Simulation summary

1. formation of the PCl⁺/O⁻ ion pair in electron collisions with free POCl molecules: ωB97M-V//ωB97X-D3(BJ) (remark: not checked against measurements) thermochemical threshold Eth(0 K) 14.18 eV
2. Σ27 (552)[1-10] symmetric tilt grain boundary in bcc Nb: r²SCAN closest Nb-Nb contact distance 2.54 Å
3. glassy InGaZnO4, O atom (bonded to 1 In, 1 Ga and 1 Zn; 3.87 Å from the defect) at interstitial H (charge +1; as a hydroxyl; nearest metals Ga at 2.5 Å, Zn at 2.6 Å, Zn at 2.7 Å, In at 2.7 Å and Zn at 3.1 Å): HSE06 on r2SCAN geometries (remark: such values missed their lab check; a learned potential made the glass) NQCC C_Q for ¹⁷O 5.08 MHz
4. α-cristobalite SiO2(101) surface with 4.9 single silanol groups per nm², surface O atom (bonded to Si, and to Hf of the adsorbate; 0.3 Å below the adsorbate-free surface's top heavy atom) beside the adsorbed product of the step O-HfI3* + NH3 → O-HfI2(NH2)* + HI (earlier: HfI4 binds at O-H and loses I as HI), adsorbed at a surface density of 0.61 × 10¹⁴ per cm²: r2SCAN on r2SCAN+rVV10 geometries (remark: the product may have lower forms) atoms-in-molecules (AIM) charge on O in the ground state -1.44 e, QTAIM charge of O in the presence of the core hole, including the hole's charge -0.83 e
5. Mo(110), with half a layer of O in threefold hollows (2×1), surface Mo atom (bonded to 10 Mo, and to Cl and Hf of the adsorbate; 1.1 Å below the adsorbate-free surface's top heavy atom) beside the adsorbed product of the step HfCl4 → HfCl3* + Cl*, coverage 0.89 per nm²: RPBE ΔSCF on r2SCAN+rVV10 geometries (remark: its lab check passed, but had no case like this; the product may have lower forms) Mo 3d5/2 core-electron binding energy (CEBE) from EF on a scale anchored to one measured line 227.73 eV, molybdenum 3d5/2 core-electron binding energy shift (ΔCEBE) from the same level in the substrate -0.17 eV
6. an isolated pair of neutral Br and Hf atoms, lowest electronic state found, relative to the separate atoms: scalar-relativistic LDA (remark: not checked against measurements) potential energy of interaction with the atoms 0.35 Å apart 8620.2 eV, potential energy of interaction with the atoms 0.4 Å apart 5859.8 eV, potential energy of interaction with the atoms 0.45 Å apart 4122.5 eV, potential energy of interaction with the atoms 0.5 Å apart 2964.9 eV, potential energy of interaction with the atoms 0.6 Å apart 1556.1 eV, potential energy of interaction with the atoms 0.7 Å apart 861.1 eV
7. amorphous Al2O3 with 7.2 OH per 100 Å² of surface, reaction SiH3Me → SiH2Me* + H* (SiH3Me = methylsilane), 1.11 nm² of surface per supercell: rev-vdW-DF2//r2SCAN+rVV10 (remark: r2SCAN+rVV10 missed its lab check on barriers; includes a surface proton's move; one patch of a glass that a learned potential made; the slab has a lower form) activation barrier from the adsorbed state 0.99 eV
8. gas-phase ion-pair formation e⁻ + RhCp(OH2) → RhCp⁻ + H2O⁺ + e⁻: B2GP-PLYP-D3(BJ)//ωB97X-D3(BJ) (remark: not checked against measurements) thermochemical threshold Eth(0 K) 12.43 eV
9. gaseous Ta(NMe2)⁻, quartet, anion of: (dimethylamido)tantalum: ωB97X-D3(BJ) zero-point energy 2.189 eV
10. W5Si3 in I4/mcm, r2SCAN structure: GGA-PBEsol vF (Fermi-surface average) 4.03 ×10⁵ m/s
11. wurtzite AlN with La on 8.33% of the cation sites, (0001) film at -2% biaxial strain, one quasi-random Al44La4N48 cell: GGA-PBEsol (remark: not checked against measurements) static dielectric constant in the c-plane, strain-clamped 9.81, ε∥(0) for E ∥ c at fixed strain 11.78
12. cleavage of the Si–Si bond in the Si cluster model SiH2(OH)-Si(OH)3 by aqueous F⁻, extra explicit waters: 3, etchant: 1 M, mechanism: associative: PBE0-D3(BJ)/SMD//B3LYP-D4 (remark: this method missed its lab check; the change with temperature is unreliable) log10 of the pseudo-first-order Eyring rate constant per bond in s⁻¹ at 80 °C and 1 mol/L etchant -0.5
13. bare, unpassivated (001) surface of the C54 polymorph of TiSi2, surface Ti atom (bonded to 7 Si, and to O of the adsorbate; level with the adsorbate-free surface's top heavy atom) beside intact adsorbed acetone, adsorbed at a surface density of 0.64 × 10¹⁴ per cm²: PBEsol ΔSCF on r2SCAN+rVV10 geometries (remark: its lab check passed, but had no case like this; the thin slab distorts; the surface is metastable, as it has a lower form) titanium 2p3/2 core-electron binding energy shift (ΔCEBE) from the same level in the substrate 0.54 eV
14. an O vacancy with added S near the interface of amorphous Al2O3 on amorphous InGaZnO4, 0.6 Å into the amorphous Al2O3 from interface 1: TASK (remark: one site in one model; a metastable level in HSE06; the passivant doesn't stay bonded at the defect; includes a wider rearrangement of the stack; its depth differs with its charge; the same calculation in HSE06 missed its lab check) ε(+4/+3) − E_VBM, a-InGaZnO4 1.63 eV
15. gas-phase dissociative ionization e⁻ + SiH2(NMe2)2 → SiH2(NMe2) + NMe2⁺ + 2 e⁻: B2GP-PLYP-D3(BJ)//ωB97X-D3(BJ) (remark: not checked against measurements; a ground state's spin is unsure; the ion is taken intact, though it has a lower isomer) thermochemical threshold Eth(0 K) 12.74 eV
16. free-standing ZrO2 slab (parent phase: tetragonal P42/nmc, orientation: (110), cation layers: 6), hkl for a 3.6 × 3.6 × 5.2 Å cell, 1 O_ads (peroxo) per 26 Å² cell per side: LDA on r2SCAN+rVV10 geometries (remark: not checked against measurements; it may have no barrier to the lower form; only metastable) surface energy per unit area (mean of both faces, relative to the crystal and free O2 at 0 K) 1.8 J m⁻², formation energy relative to monoclinic P21/c bulk and gas-phase O2 at 0 K 547.6 meV per cation, energy of the peroxide-bearing film minus that of the bare film and the O2 consumed, per added O -0.596 eV, absolute vacuum-level difference between the two surfaces 0.00 eV
17. amorphous In-Ga oxide (In:Ga = 3:1), O atom (bonded to 2 In and 1 Ga; 3.20 Å from the defect) at an O vacancy (charge 0; the missing O was bonded to 1 In and 2 Ga; nearest metals Ga at 1.5 Å, In at 1.9 Å, Ga at 2.4 Å, Ga at 2.7 Å and Ga at 3.5 Å): r²SCAN (remark: not checked against measurements; a learned potential made the glass; with the core hole its sign may differ) O 1s BE shift (initial state only) vs. mean O BE of the defect-free film -0.38 eV, defect-induced initial-state shift in the O 1s binding energy of the same atom -0.11 eV
18. non-crystalline Ga-Zn oxide of metal composition Ga:Zn = 1:2, Ga atom (bonded to 4 O; 3.66 Å from the defect) at an O vacancy holding one H (charge +1; as H on metal; the missing O was bonded to 2 Ga and 2 Zn; nearest metals Ga at 1.7 Å, Zn at 2.5 Å, Zn at 2.7 Å, Zn at 3.4 Å and Ga at 3.6 Å): HSE06 on r2SCAN geometries (remark: such values missed their lab check; a learned potential made the glass; includes a lasting rearrangement of the glass) ⁷¹Ga quadrupolar coupling constant C_Q 30.9 MHz
19. GaN:Sc (16.7 cat%), layered hexagonal structure with the layers fixed flat, pinned to the wurtzite polymorph's (0001) surface mesh, biaxial in-plane strain of -1%, cation disorder from a single Ga40Sc8N48 SQS: r2SCAN+rVV10 (remark: not checked against measurements) relative energy (wurtzite film = 0) 506.9 meV per formula unit
20. HO2/Cu(111), clean surface, adsorbed as the whole molecule, 1.14 per square nanometre: RPBE (remark: the same calculation in r2SCAN+rVV10 missed its lab check; at best metastable, as a reacted form is lower in r2SCAN+rVV10) ΔE_ads (negative means binding) -1.14 eV
21. pristine anatase TiO2(101), ordered monolayer of the phosphonic acid C12H27O3P (R-PO(OH)2 → RPO3H* + H*, R = dodecyl, H* on a surface anion): optB88-vdW on rev-vdW-DF2 geometries (remark: this kind of calculation missed its lab check; at one density or more, protons moved, so the layer isn't quite the equation's product) energetically most favorable coverage on a per-molecule basis (out of 2.58, 3.45 and 5.17) 2.58 molecules/nm²
22. gaseous SnH3(NMe2)⁻, doublet, anion of: (dimethylamido)trihydridotin: ωB97X-D3(BJ) (remark: the ion is at best metastable) Hirshfeld charge on Sn -0.01 e, lowest Hirshfeld charge of any monatomic H ligand on the Sn centre -0.21 e, most positive charge from Hirshfeld population analysis for a terminal hydrogen attached to the tin centre -0.16 e, Hirshfeld charge of the dimethylamido group -0.47 e, net Hirshfeld spin population at the Sn site 0.54, lowest net Hirshfeld spin on a single-atom hydrogen ligand of the tin center 0.00
23. surface reaction HCl(ads) → Cl(ads) + H(ads) on Si-terminated CoSi2(111): RPBE//rev-vdW-DF2 transition-state energy relative to the adsorbed reactant 0.37 eV, ETS − E(gas-phase reactant) 0.37 eV
24. gaseous GeH3(OSiMe3)⁻, doublet, anion of: (trimethylsiloxy)germane: ωB97X-D3(BJ) (remark: the ion is at best metastable) Hirshfeld charge on Ge 0.01 e, lowest Hirshfeld charge of any monatomic H ligand on the Ge centre -0.18 e, most positive charge from Hirshfeld population analysis for a terminal hydrogen attached to the germanium centre -0.13 e, Hirshfeld charge on the trimethylsiloxo ligand -0.58 e, net Hirshfeld spin population at the Ge site 0.57, lowest net Hirshfeld spin on a single-atom hydrogen ligand of the germanium center 0.01